(001) tetragonal Fe₃Ni₄ surface [I4/mmm, #139]; r2SCAN; surface energy: 2.33 J/m²
Er5Pt3 [P63/mcm]; r2SCAN; formation energy: -1.14 eV per atom
Sr2PbN2 [P42/mbc], (001) surface; r2SCAN; ionization energy: 3.39 eV
Cu2CdGeTe3S [Cm], (010) surface; r2SCAN; surface energy: 0.46 J/m²
triclinic Cu₂ZnSnSe₃S [P1, #1]; the study of doping limits (r²SCAN, against HSE06's band edges); n-type doping limit below the conduction-band bottom: 0.24 eV; p-type doping limit above the valence-band top: 0.06 eV
Pd2AuBi [P4/mmm], (211) surface; r²SCAN+rVV10; work function: 4.58 eV
monoclinic MgHf₅N₆ [C2/m, #12]; r2SCAN; elongation of the equilibrium shape: 1.01; flatness of the equilibrium shape: 1; mean surface energy of the equilibrium shape: 1.67 J/m²; formation energy of a 5 nm particle: -1.661 eV per atom
(104) tetragonal SrPd₂Ga₂ surface [P4/nmm, #129]; r2SCAN; surface energy: 1.01 J/m²
(213) tetragonal TaIr₂Zn surface [I4/mmm, #139]; r2SCAN; surface energy: 2.62 J/m²
(10-1) monoclinic HfMoSb₄ surface [Cm, #8]; r²SCAN+rVV10; surface energy: 0.97 J/m²
tetragonal MgHgSi₂P₄ [I-4, #82], silver interstitial defect; r²SCAN, against HSE06's band edges; defect's donor level, below the conduction-band bottom: 0.21 eV; defect's acceptor level, above the valence-band top: 1.99 eV; defect's deepest level, from the nearer band edge: 0.21 eV
tetragonal LiSiBO₄ [I-4, #82]; a fit to the RPA's screening (on r²SCAN's bands); inverse range of the screening: 1.47 Å⁻¹
Ba3SrZr4O12 [I4/mmm]; HSE06; calculated band gap: 4.72 eV
(10-13) hexagonal Lu₂Se surface [P6₃/mmc, #194]; r2SCAN; surface energy: 0.92 J/m²
tetragonal ZrPt₈ [I4/mmm, #139]; r2SCAN; elongation of the equilibrium shape: 1.09; flatness of the equilibrium shape: 1; share of the equilibrium shape on its main form of face: 54 %; mean surface energy of the equilibrium shape: 1.89 J/m²; formation energy of a 5 nm particle: -0.307 eV per atom; sphericity of the equilibrium shape: 0.94
tetragonal HfTa₃Ga₂ [P4/mmm, #123]; r2SCAN; volume: 17.5 Å³ per atom
monoclinic CdTeI [C2/m, #12]; HSE06+D3; calculated band gap: 1.78 eV
Ba3(PSe4)(PO4) [P-1], (001) surface; r²SCAN+rVV10; surface energy: 0.31 J/m²
Ga3AlN4 [Pmn21], (210) surface; r2SCAN; surface energy: 2.00 J/m²
monoclinic BaMg₃Pt₂ [C2/m, #12], neutral vacant platinum site, μ_Pt at the Pt-rich limit; r2SCAN; formation energy: 1.74 eV
(001) monoclinic Ca₂Pd₆Sb surface [C2/m, #12]; RPBE; adsorption energy of H by RPBE: -0.484 eV; adsorption energy of CO by RPBE: -1.59 eV; adsorption energy of H less that of CO by RPBE: 1.11 eV
monoclinic Ti₈W₂Os [C2/m, #12], spin polarization neglected; r2SCAN; formation energy: -0.14 eV per atom
tetragonal Cu₂₄Ti₄Mo₃ReSe₃₂ [I-42m, #121]; r2SCAN (remark: the magnetic order is undecided); magnetic moment: 0.02 μB per atom
Pb2WO5 [C2/m]; r²SCAN+rVV10; density: 8.26 g/cm³; energy above competing phases: 17 meV/atom; cohesive energy: 5.46 eV/atom